crystal  symmetry  system  theory  remark  result
surface reaction acac(ads) → CH3C(O)CHC(CH2)O(ads) + H(ads) on Ru(10-11)  -  acac: acetylacetonate  harmonic transition-state theory on optB88-vdW//rev-vdW-DF2  the same calculation in rev-vdW-DF2 missed its lab check on barriers  log10 of the forward rate constant in s⁻¹ (200 °C) 11.9; log10 of the forward rate constant in s⁻¹ (300 °C) 12.1; log10 of the forward rate constant in s⁻¹ (400 °C) 12.3; log10 of the backward rate constant in s⁻¹ (300 °C, per site at unit coverages) 6.7
Cu  Fm-3m  Cu-site Ti impurity at the edge dislocation (b = 1/2⟨110⟩), b = 1/2⟨110⟩, ξ ∥ ⟨112⟩, (111) glide plane, defect repeated periodically every 8.7 Å along the line  PBEsol  -  distance from Ti to its nearest atom (in the bulk) 2.56 Å; Löwdin charge of Ti (in the bulk) -0.10 e